YSc4InN6 [Pm, #6], Pb(Sc) (site 2 of 4), on 1 of 16 sublattice sites by DFT-r2SCAN -> substitutional energy 7.14 eV
Tb2NiAs2 [P63/mmc, #194], Ag(Ni), on 1 of 6 sublattice sites by DFT-r2SCAN -> substitutional energy 0.91 eV
SrMn2Sb2 [P-3m1], S substituting for Sb, 1 in 12 by DFT-PBEsol -> substitutional energy -1.20 eV
Mg3Ru3Ga2B [P31m, #157], Si(Ga), on 1 of 6 sublattice sites by DFT-HSE06 (remark: doubtful: it includes the strain energy of another functional's geometry) -> substitutional energy -0.43 eV